Calculated properties

According to r²SCAN, the Mg₁₆Sr₃ (10-11) surface (P6₃/mmc, #194) has an Ead (intact H₂, r2SCAN) of -0.07 eV.
According to GLLB-SC, K₃As₂Te₄ (P2₁/c, #14) has a calculated GLLB-SC band gap of 2.13 eV.
At the r²SCAN level, Y₃As₂Te (I4/mmm, #139) shows a V/N of 26.2 A^3/atom.
According to r²SCAN, In₃RbO₅ (Pnma, #62) has a mass density of 6.19 g/cm^3, an energy relative to competing phases of -4 meV per atom and a cohesive energy (E_coh) of 4.27 eV/atom.